Calculated properties

## K₂EuGeSe₅ in P2₁/c
vdW-DF3-opt2 results
spin moment per Eu atom: 6.71 Bohr magnetons

## BaEu₂ZnO₅ in Pnma
r2SCAN+D3 results
spin moment per Eu atom: 5.97 Bohr magnetons

## Eu₉MgB₂₀O₄₁S₂ in P6₃/m
PBEsol results
spin moment per Eu atom: 6.32 Bohr magnetons

## EuZnGeS₄ in Fddd
PBE results
spin moment per Eu atom: 6.75 Bohr magnetons

## Eu in Im-3m
rev-vdW-DF2 results
spin moment per Eu atom: 7.03 Bohr magnetons
measured: Eu (bcc, Im-3m): ordered moment = 5.9 μB (for Eu, helicoidal structure)

## EuBiW2O9 in Pnma
r2SCAN+D3 results
spin moment per Eu atom: 5.92 Bohr magnetons

## Eu2ZnGe2OS6 in P-421m
r2SCAN+D4 results
spin moment per Eu atom: 6.80 Bohr magnetons

## EuZn₂P₂ in P-3m1
r2SCAN+D4 results
spin moment per Eu atom: 6.78 Bohr magnetons

## orthorhombic europic fluoride
BEEF-vdW results
spin moment per Eu atom: 5.96 Bohr magnetons

## europium(II) titanate (EuTiO₃) in Pm-3m
r2SCAN+rVV10 results
spin moment per Eu atom: 6.67 Bohr magnetons

## EuRu₄Sb₁₂ in Im-3
LAK results
spin moment per Eu atom: 6.91 Bohr magnetons

## EuVO4 in I41/amd
r²SCAN results
spin moment per Eu atom: 5.81 Bohr magnetons

## EuIr2Si2 in I4/mmm
HSE06+D3 results
spin moment per Eu atom: 6.82 Bohr magnetons

## rock-salt europium sulphide in Fm-3m
r2SCAN0 results
spin moment per Eu atom: 6.91 Bohr magnetons

## monoclinic europium orthophosphate
r²SCAN results
spin moment per Eu atom: 6.02 Bohr magnetons

## EuCd₂P₂ in P-3m1
vdW-DF-cx results
spin moment per Eu atom: 6.73 Bohr magnetons

## orthorhombic europium manganite
revPBE results
spin moment per Eu atom: 6.27 Bohr magnetons
spin moment per Mn atom: 2.88 Bohr magnetons

## EuGa₂Se₄ in Fddd
B3LYP results
spin moment per Eu atom: 6.96 Bohr magnetons

## EuIrGe₃ in I4mm
r²SCAN results
spin moment per Eu atom: 6.74 Bohr magnetons

## KEuSiS₄ in P2₁
vdW-DF-cx results
spin moment per Eu atom: 6.37 Bohr magnetons

## EuIn₂As₂ in P6₃/mmc
HSE06+D3 results
spin moment per Eu atom: 6.91 Bohr magnetons

## rock-salt europium monoselenide in Fm-3m
vdW-DF2 results
spin moment per Eu atom: 6.84 Bohr magnetons
measured: ordered moment = 6.96 μB (NaCl type, for Eu, extrapolated to 0 K)

## Eu₃Sb₄S₉ in Pnma
PBE0 results
spin moment per Eu atom: 6.91 Bohr magnetons

## Eu3In2P4 in Pnnm
PBE results
spin moment per Eu atom: 6.75 Bohr magnetons

## rock-salt europous oxide
vdW-DF-cx results
spin moment per Eu atom: 6.53 Bohr magnetons
measured: ordered moment = 6.9 μB (rock salt, for Eu)

## EuPd₂Si₂ in I4/mmm
HSE06+D3 results
spin moment per Eu atom: 6.86 Bohr magnetons

## trieuropium tetrasulfide (Eu₃S₄) in I-43d
RPBE results
spin moment per Eu atom: 6.46 Bohr magnetons

## EuCdGeSe₄ in Ama2
r2SCAN0 results
spin moment per Eu atom: 6.96 Bohr magnetons

## fluorite europous fluoride
BLYP results
spin moment per Eu atom: 6.76 Bohr magnetons

## filled skutterudite EuOs₄Sb₁₂
LAK results
spin moment per Eu atom: 6.94 Bohr magnetons
spin moment per Os atom: 0.35 Bohr magnetons

## rock-salt europium monotelluride in Fm-3m
r2SCAN+rVV10 results
spin moment per Eu atom: 6.89 Bohr magnetons
measured: ordered moment = 6.94 μB (NaCl type, for Eu, extrapolated to 0 K)

## europium oxysulfate (Eu₂O₂(SO₄)) in C2/c
PBE results
spin moment per Eu atom: 6.04 Bohr magnetons
spin moment per O atom: 0.25 Bohr magnetons